Simulation summary

CaAgMgSi2 (#119), in the CaAgZnSi2 lattice by HISS -> lowest optical phonon frequency at Γ (imaginary shown as negative) 126.5 cm^-1
Sr2CuO3 (#71) by EV93 -> D(E) averaged from about 0.2 eV below to about 0.2 eV above EF 0.119 states/eV per atom
γ-Nb4N3 (I4/mmm) by DFT (r2SCAN) -> D(E) averaged from about 0.2 eV below to about 0.2 eV above EF 0.366 states/eV per atom
PNS (I212121) by DFT (r2SCAN) -> volume 17.3 A^3/atom
HfPt2S4Se2 (#164) by rev-vdW-DF2 -> electron effective mass m* 0.58 m_e
Ga3AlAs3Bi (#160) by PET-MAD-S 1.6 (machine-learned potential) -> enthalpy of formation -0.33 eV atom⁻¹
LuBiO4 (#13) by r2SCAN+rVV10 -> computed bandgap 0.96 eV
AlB2-type VB2 by GW (G0W0 from PBEsol) -> D(E) averaged from about 0.2 eV below to about 0.2 eV above EF 0.415 states/eV per atom, mean Fermi velocity ⟨vF⟩ 5.270 10⁵ m/s